Calculated properties

crystal  symmetry  system  functional  remark  result
GdCu2In  -  (110) film, about 9 Å thick, with Ti for the outermost Gd  DFT-PBEsol  -  mean nearest-neighbour (NN) spacing 2.627 Å; thickness between the outermost atoms 6.942 Å; shortest interatomic distance between a substituted site and the remainder of the film 2.483 Å
ordered PbSnSe0.5Te1.5  R-3m  neutral missing Se atom, 32-atom cell, from the pure elements  N12  doubtful: it includes the strain energy of another functional's geometry  formation energy E_f 2.1 eV
PrAlO3  Pm-3m  -  MS-PBEl  -  calculated band gap 0.0 eV
Ga3PAsSb  Cmc21  -  DFT-PBEsol  -  V/N 24 Å3/atom